At the PBEsol+SOC level, hafnium titanium nitride (Hf2TiN) (space group Immm, #71) shows a highest phonon energy of 80 meV. At the r2SCAN+rVV10 level, KSbS2 (space group C2/c, #15) (at a temperature of 300 K) shows a cubic forces at classical thermal displacements percent of harmonic of 22, a four phonon percent of heat carrying phonons scattering of 10 and a tunnelling percent of conductivity of 10.